First-principles data

| crystal | space group | system | method | calculated band gap [eV] |
|---|---|---|---|---|
| ScTeCl | Pmmn | - | CAM-B3LYP | 3.86 |
| Nb₂In₅ | - | (100)-oriented slab, ≈10 Å thick, In → Al substitution at the outermost In sites | HSEsol | 0.00 |